Calculated properties

| Formula | Space group | Case | Method | Result |
|---|---|---|---|---|
| KRb3Pd2H4 | Amm2 | -0.8% uniaxial strain along [010] | r2SCAN | energy relative to the unstrained cell 0.163 meV/atom; uniaxial stress, positive in tension -0.287 GPa |
| KAuSe₂ | P4/mbm | -1% biaxial strain in the (100) plane | BEEF-vdW | energy relative to the unstrained cell 1.052 meV/atom; mean in-plane stress, positive in tension -0.557 GPa |
| ZnCd₄SSe₄ | Imm2 | +4.5% shear strain between [100] and [010] | r2SCAN | energy relative to the unstrained cell 1.765 meV/atom; shear stress 0.470 GPa |
| disilicon dinitride oxide | Cmc2₁ | +4.5% biaxial strain in the (001) plane, other dimensions held | PBEsol | energy relative to the unstrained cell 57.51 meV/atom; mean in-plane stress, positive in tension 16.85 GPa |